gaseous Te(OiPr)2, name: diisopropoxotellurium by binary-encounter-Bethe (BEB) theory on Hartree-Fock orbitals with an ωB97M-V threshold (remark: this method missed its lab check) → total electron-impact ionization cross section at the peak 23.0 Å²